Simulation summary

1. CoPdAu2In in P3m1, neutral In vacancy defect, 30-atom host supercell: OFR2 density of states N(E) averaged over approximately E_F ± 0.4 eV 0.526 states/eV per atom, spin polarization around the Fermi energy -0.09 %, net spin magnetic moment per cell 0.103 μB, maximum atom-resolved spin moment 2.051 μB
2. Sc4BiAsSe2 in P2/m: MS-B86bl density of states N(E) averaged over approximately E_F ± 0.4 eV 0.426 states/eV per atom
3. MnCr2O8, 2D form: DFT (LDA) electron affinity (EA) 7.36 eV
4. stannite-type CZTS, Mo-on-Zn substitution, substitution level 1/5: DFT-PBEsol substitution energy 2.06 eV
5. HfTiSb in P4/nmm: DFT-PBEsol density of states N(E) averaged over approximately E_F ± 0.4 eV 0.647 states/eV per atom
6. Pt2Al3 in P-3m1: r2SCAN+rVV10 calculated E_g 0.00 eV
7. (110) Fe4Pt3Ni surface in P4/mmm, 7.5 Å thick: DFT (r2SCAN) workfunction 4.84 eV
8. (11-20) CdZn3Se3Te surface in P3m1, 10.3 Å thick: hybrid DFT (HSE06) calculated E_g 2.18 eV
9. Li3MgRh4Zn4 in Cm: DFT-PBEsol density of states N(E) averaged over approximately E_F ± 0.4 eV 0.499 states/eV per atom, energy relative to the composition-weighted average of MgRhZn and LiRhZn in their Amm2 forms 15.16 meV per atom
10. D019 Fe3Ga, Pt-on-Fe substitution, doped with 16.7% platinum: hybrid DFT (HSE06) density of states N(E) averaged over approximately E_F ± 0.4 eV 0.326 states/eV per atom, spin polarization around the Fermi energy -29.64 %, net spin magnetic moment per cell 14.63 μB, maximum atom-resolved spin moment 3.147 μB
11. h-yttrium indium oxide, W-on-Y substitution (site 2 of 2), substitution level 1/6: DFT-PBEsol substitution energy 7.28 eV
12. Ta3W2Ru in P4/mmm, (101) surface, 12.1 Å film: DFT-PBEsol density of states N(E) averaged over approximately E_F ± 0.2 eV 0.706 states/eV per atom
13. SrHfP2 in R3m, Ge-on-P substitution (6-fold site), substitution level 1/14: hybrid DFT (HSE06) substitution energy 2.39 eV
14. MoRuGe4 in P21/m: DFT (r2SCAN) lattice constant a 6.308 Å, lattice constant b 3.529 Å, c-axis length 8.371 Å, theoretical density 8.693 g cm⁻³, ⟨d_NN⟩ 2.573 Å, ∠(a, c) of the conventional cell 91.50 degrees
15. BaCa3Se4 in P63/mmc, neutral Ca interstitial, 48-atom cell, μ_i = μ_i(pure element): hybrid DFT (HSE06) (remark: doubtful: it includes the strain energy of another functional's geometry) formation energy 3.50 eV
16. (001) Ni5GeAs2 surface in Immm, 11.2 Å thick: DFT-PBEsol workfunction 4.96 eV
17. HfNb5Pd4Al6 in Amm2: DFT-PBEsol E_f -0.32 eV atom⁻¹
18. NbMo3S4Se4 in Pmm2, I-on-S substitution (next to 3 Mo), substitution level 1/16: PET-OMat-S (machine-learned potential) (remark: doubtful: it includes the strain energy of another functional's geometry) substitution energy 1.31 eV
19. HfIn7Bi8 in C2, large pair separation: DFT-PBEsol d_min(Hf–Hf) 5.754 Å
20. Sn2Ge3Se4Te in Cm, neutral antisite Se on the Sn sublattice (next to 4 Se and 2 Te), 30-atom cell, μ_i = μ_i(pure element): DFT (r2SCAN) (remark: doubtful: it includes the strain energy of another functional's geometry) formation energy 1.47 eV
21. (001) Nb2CoSi2 surface in C2/m, 15.9 Å thick: r2SCAN+rVV10 surface energy per unit area 2.70 J/m²
22. VS2N3Cl2 in P-1, neutral N vacancy defect (next to 2 S), 32-atom host supercell: r2SCAN+D3(BJ) mean radial displacement of the defect's first coordination shell (positive outward) -0.337 Å, largest displacement of a host atom 0.614 Å
23. HfRhPtAl in I-4m2, Si-on-Al substitution, substitution level 1/8: DFT (r2SCAN) substitution energy 1.04 eV
24. (11-20) In3AlO6 surface in P-6m2, 6.8 Å thick: r2SCAN+rVV10 surface energy per unit area 1.33 J/m²